Computed values

Calculations on Ti4GePN2 (space group No. 187) (lattice parameters set to V4GePN2 values) with r2SCAN meta-GGA yield a mean distance to the nearest neighbour of 2.158 Å and a mean distance from the Ti site to its 3 nearest neighbours of 2.054 Å.